ferroelectric orthorhombic hafnium(IV) oxide, C–Ta complex (C_O–Ta_Hf), lowest-energy structure taken separately for each charge
functional: DD-r2SCAN
remark: not checked against measurements
V_rel (q = -1, EF = VBM): 3.3 Å3
relaxation volume ΔV_rel of the -1 charge state, Fermi energy at the conduction band edge: 1.5 Å3
∂E^f/∂ε_biax, (001) plane, tensile ε > 0, q = -1, EF = VBM: -42 meV/%
∂E_form/∂ε for [100] uniaxial loading with free lateral relaxation, tensile strain positive, charge -1, Fermi energy at the VBM: -1 meV/%

SiO2 on Si(110), O atom (bonded to 2 Si at 1.62 to 1.68 Å with an angle of 140°; 2.7 Å from the defect's centre; 0.3 Å into the Si from the interface) at a Si vacancy (charge -2; 2.9 Å into the Si from the interface) in a stack
functional: HSE06 ΔSCF
remark: atoms' shifts narrowly missed their lab check; one small model of the interface
O 1s core-level shift relative to the same atom in the defect-free structure: -0.70 eV

GeSe2 glass, reaction Se-Se + CH3OH → Se-OCH3 + H-Se of one molecule with one Se-Se bond, 3 typical bonds, averaged
functional: r2SCAN on r2SCAN+rVV10 geometries
remark: the same calculation in r2SCAN+rVV10 missed its lab check on reaction energies; a learned potential made the glass; at some sites it includes a lasting rearrangement of the glass
ΔrE relative to the infinitely separated molecule and glass, negative if exoergic: 1.47 eV

amorphous phase of In-Ga-Zn-O with 1:2:1 cation stoichiometry, Zn atom (neighbours O at 1.98, 2.01, 2.10 and 2.38 Å; H at 1.78 Å; nearest metal Ga at 3.11 Å; 1.78 Å from the defect) at an O vacancy with one H 2.3 Å away (charge -1; as H on metal; the missing O was bonded to 1 In, 2 Ga and 1 Zn; the metals nearest to the vacant site are Ga at 1.6 Å, In at 1.7 Å, Ga at 2.5 Å, Zn at 2.6 Å and In at 3.7 Å)
functional: r2SCAN meta-GGA
remark: such values missed their lab check; a learned potential made the glass; metals trap two of the electrons, and in HSE06 such forms are almost never as stable as charge +1
zinc-67 quadrupolar coupling C_Q: -10.7 MHz
asymmetry parameter η of the electric field gradient tensor: 0.70

silanol-bearing α-cristobalite SiO2(101) (4.9 single SiOH/nm²), one impact of a neutral 50 eV Ar atom, incident along the normal, aimed at a point 0.1 Å from the highest Si atom, on a line that passes 0.87 Å from O at the top and 1.68 Å from H 0.1 Å above the top, slab at 0 K, at the moment of the greatest force on the projectile
functional: r2SCAN meta-GGA
remark: not checked against measurements; one trajectory, not a mean
potential energy referenced to the undisturbed surface and a distant projectile: 16.50 eV

rhombohedral LaAlO3 (R-3c), Hf on Al's site next to a vacancy of La, in its lowest form at each charge
functional: HSEsol
remark: rough, as the host's stress is far from linear; not checked against measurements
lowest principal value of the force dipole tensor at defect charge q = -2, Fermi level at the top of the valence band (positive when it dilates the crystal): 12.6 eV
intermediate principal value of the force dipole tensor (elastic dipole, positive for dilation of the crystal) in the -2 charge state, EF at the valence band top: 20.3 eV
maximum eigenvalue of the elastic dipole tensor Pij for q = -2 and EF = E_VBM (positive = expansive): 21.7 eV

hydroxyl-covered wurtzite-type ZnO(0001) bearing 5.6 bridge-bonded OH groups per square nanometer, surface Zn atom (bonded to 4 O; 1.3 Å below the adsorbate-free surface's top heavy atom; one of 4 alike) beside intact adsorbed HfCp(NMe2)3, at a coverage of 0.92/nm²
functional: HSE06 ΔSCF on r2SCAN+rVV10 geometries
remark: its lab check passed, but had no case like this; the slab has an unscreened polarization field; partly dissociated, with a bond stretched by over 18%; the slab's own field lowers the top's lines by roughly 0.2 eV against the substrate's; a bond of the surface opens; less sure, as electrons probably drifted into a level that the hole pulls down
ΔEB(Zn 2p3/2) relative to the substrate line: 0.62 eV

antiparallel MgBr2-on-HfSe2 bilayer along the AbC AcB → AbC BaC sliding path, site letters run upward, cations lowercase and anions uppercase, layers constrained to equal in-plane lattice constants
functional: optB86b-vdW
remark: not checked against measurements
lattice constant: 3.763 Å
electrostatic potential step change (top − bottom, in vacuum): -49.2 mV
switchable vertical polarization in 2D (half the absolute difference in areal dipole density between the two states): 0.218 pC/m

amorphous In-Ga oxide (In:Ga = 3:1), Ga atom (neighbours O at 1.82, 1.88 and 1.94 Å; H at 1.55 Å; nearest metal In at 2.75 Å; 1.55 Å from the defect) at interstitial H (charge -1; as H on metal; nearest metals Ga at 1.6 Å, In at 2.3 Å, In at 3.0 Å, Ga at 3.4 Å and In at 3.5 Å)
functional: LAK ΔSCF on r2SCAN geometries
remark: not checked against measurements; a learned potential made the glass; usually not the lowest form at this charge; includes a lasting rearrangement of the glass; without the cell's charged background, about 0.2 eV higher per unit of positive charge
Ga 2p binding energy relative to the average for gallium in the defect-free film: -0.22 eV

wet-etch reaction in which liquid water breaks the Ge-Ge bond of germanium modeled as a Ge(GeH3)(OH)2-GeH3 cluster, +2 explicit H2O, pure H2O, direct, no adduct
functional: ωB97M-V/SMD//B3LYP-D4
remark: this method missed its lab check
electronic energy ΔE of the prereaction complex referenced to the free reactants: -39.9 kJ mol⁻¹
electronic energy of the first transition state relative to the separated reactants (Ge-O forms, Ge-Ge breaks and H transfer): 95.2 kJ/mol
ΔE_elec of the intermediate (bond ruptured, new substituent on the central atom) relative to infinitely separated reactants: 83.9 kJ mol⁻¹
relative electronic energy of TS2 (H transfer, separated reactants as zero): 85.5 kJ mol⁻¹
electronic energy of the post-reactive complex measured from the reactants at infinite separation: -40.2 kJ mol⁻¹

niobium disilicide (P6222), P interstitial (P_i), ground-state configuration, P adjacent to 4 Si and 4 Nb
functional: r2SCAN meta-GGA
q_Bader(P): -2.02 e
P Bader volume: 18.1 Å3

amorphous phase of In-Ga-Zn-O with 3:1:1 cation stoichiometry, O atom (bonded to 3 In and 1 Ga; 3.93 Å from the defect) at an O vacancy with one H 4.0 Å away (charge -1; as H on metal; the missing O was bonded to 2 In and 2 Zn; the metals nearest to the vacant site are Ga at 1.6 Å, In at 1.6 Å, Zn at 2.1 Å, Ga at 3.2 Å and Zn at 3.4 Å)
functional: HSE06 on r2SCAN geometries
remark: such values missed their lab check; a learned potential made the glass; it may ionize in a larger cell; metals trap two of the electrons, and in HSE06 such forms are almost never as stable as charge +1
electric quadrupole coupling constant C_Q of the O-17 nucleus: 1.76 MHz

rutile SnO2 (P42/mnm), Co on Sn's site, charge +1, spin 1, about C2v symmetry, nucleus: Sn with 6 O at 2.03 to 2.28 Å, 3.92 Å from the atom with the most spin, mean of 2 alike
functional: HSE06 hybrid DFT
remark: the ground state is unsure; the isotropic part lacks core polarization
¹¹⁹Sn isotropic hyperfine parameter: 36.2 MHz
¹¹⁹Sn dipolar hyperfine coupling T (A∥ = a_iso + 2T): 2.41 MHz

layered hexagonal (held flat) AlN with Zn on 8.33% of the cation sites and Hf on 8.33% of the cation sites, clamped to the wurtzite phase's (0001) plane at -3% biaxial strain, one quasi-random Al40Zn4Hf4N48 cell
functional: GGA-PBEsol
remark: not checked against measurements
film energy relative to the wurtzite-type film: 552.9 meV per formula unit

cubic gallium monoarsenide, Cl diffusing interstitially, path: the lowest for long-range travel, charge -1
functional: r2SCAN meta-GGA
remark: this method missed its lab check
activation energy for migration under hydrostatic strain, volume change -1.5%: 0.838 eV
activation energy for migration under hydrostatic strain, volume change +1.5%: 0.797 eV
diffusion barrier with -2% equibiaxial strain applied in the (001) plane (most favourable orientation): 0.805 eV
diffusion barrier with +2% equibiaxial strain applied in the (001) plane (most favourable orientation): 0.760 eV
migration energy at -1% strain under uniaxial stress along [110], most favorable orientation: 0.774 eV
migration energy at +1% strain under uniaxial stress along [110], most favorable orientation: 0.750 eV

monoclinic (P21/c) Hf0.5Zr0.5O2 with Eu on 12.5% of the cation sites and compensating vacancies on 3.12% of the O sites, stress-free, one quasi-random Hf14Zr14Eu4O62 cell
functional: r2SCAN+rVV10
remark: not checked against measurements
energy difference from the polar Pca2_1 phase, E − E(Pca2_1): -10.6 meV per formula unit

rock salt lead monoselenide, As on the Pb site (As_Pb), μi = μi(pure element) for every species
functional: rev-vdW-DF2 with HSE06 band edges
remark: not checked against measurements
formation energy with the Fermi level at midgap: 1.53 eV
equilibrium charge state for a mid-gap Fermi level: 1 e

surface reaction SiH3N(CH3)2* → SiH2N(CH3)2* + H* on silicon-terminated tetragonal MoSi2(112) precovered with 2.4 (CH3)3CN/nm², A = 1.65 nm²
functional: harmonic transition-state theory on r2SCAN+rVV10//rev-vdW-DF2
remark: the same calculation in rev-vdW-DF2 missed its lab check on clean surfaces' barriers; may be too fast, as any rise to the separated fragments isn't counted
decadic logarithm of the forward rate coefficient in s⁻¹ at 200 °C: -2.0
decadic logarithm of the forward rate coefficient in s⁻¹ at 300 °C: 0.2
decadic logarithm of the forward rate coefficient in s⁻¹ at 400 °C: 1.8
base-10 logarithm of the reaction probability per incident gas molecule at 300 °C, if not blocked by the layer: -12.8

the gas-phase protolysis SiHF(CH3)2 + HF → SiHF2CH3 + CH4
functional: ωB97X-D3(BJ)
reaction entropy change ΔS at 298 K and a pressure of 1 bar: -4.6 J/(mol K)
zero-point vibrational energy contribution to the heat of reaction: 4.5 kJ mol⁻¹

amorphous In-Zn-O with In:Zn = 1:2, O atom (bonded to 3 In; 3.74 Å from the defect) at interstitial H (charge -1; as H on metal; nearest metals Zn at 1.9 Å, In at 1.9 Å, Zn at 1.9 Å, Zn at 3.2 Å and Zn at 3.2 Å)
functional: HSE06 on r2SCAN geometries
remark: such values missed their lab check; a learned potential made the glass; usually not the lowest form at this charge; includes a lasting rearrangement of the glass
electric quadrupole coupling constant C_Q of the O-17 nucleus: 4.53 MHz

regular Si-O bond near the interface of HfO2/SiO2 on the Si(110) surface, 1.0 Å into the amorphous SiO2 from interface 1, the upper (110) face of Si against SiO2, total charge 0, reaction: among the atoms of Si-O + HF, a step that breaks O-H and F-H and forms O-H, Si-F, O-Hf and Si-F
functional: r2SCAN+rVV10
remark: one path at one site in one model; not checked against measurements
formation energy of the initial state from the neutral site and gas-phase HF: -0.29 eV
formation energy of the final state from the neutral site and gas-phase HF: 0.15 eV

Pt(C2O4)(OH)(H2O)⁻ (aq), square planar, singlet, ligand bound by 2 carboxyl O; ligand, in any protonation state: oxalate
functional: B3LYP-D4/C-PCM with no outer waters
highest normal-mode frequency (harmonic): 3780 cm⁻¹

interstitial H in amorphous Ga2O3, 180-atom sample no. 6
functional: r2SCAN + transition-state theory
remark: a learned potential made the glass; not checked against measurements
H/D isotope effect on diffusivity (DH/DD) at 100 °C: 1.5
H/D isotope effect on diffusivity (DH/DD) at 200 °C: 1.5
H/D isotope effect on diffusivity (DH/DD) at 300 °C: 1.6
H/D isotope effect on diffusivity (DH/DD) at 400 °C: 1.6

As dangling bond (backed by one As, one Ga and one In) with added Cl near the interface of Al2O3 on As-terminated In0.5Ga0.5As(001), bottom As-terminated (001) In0.5Ga0.5As/Al2O3 interface #2, site 1.3 Å into In0.5Ga0.5As
functional: HISS
remark: one site in one model; a lower structure may be missing; the passivant also bonds to other atoms; the passivant doesn't stay bonded at the defect; the defect moves or rebonds away from this site; a nearby site is lower; a lower state of another sort isn't counted; the same calculation in HSE06 missed its lab check
defect transition level (0/-1) above EV of In0.5Ga0.5As: 0.17 eV